Calculated properties

When the La-Zr pair (LaHf–ZrHf) in o-HfO2 in Pca21 is calculated with r2SCAN, the binding energy for La_Hf^{×} + Zr_Hf^{×} -> (La_Hf–Zr_Hf)^{×} (isolated defects minus complex) is 0.00 eV and the binding energy for La_Hf′ + Zr_Hf^{×} -> (La_Hf–Zr_Hf)′ (isolated defects minus complex) is 0.00 eV.

We ran r2SCAN on a (010) slab of LuMoO4Br in P-1 (OBr-terminated, with LuO beneath, from the bulk band edges) and found that its ionization potential (IP) is 6.81 eV.